Calculated properties

Formula  Symmetry  Theory  Result
C12H8CuN4O2  P-1, No. 2  r2SCAN+rVV10  hole mass (at 5° from [011]) 6.9 m_e; hole mass (at 4° from the normal to the bc plane) 45 m_e
GeSiS3  P21/c, No. 14  r2SCAN+rVV10  hole mass (along b) 1.1 m_e; hole mass (at 12° from c) 1.7 m_e; hole mass (at 12° from the normal to the bc plane) 7.3 m_e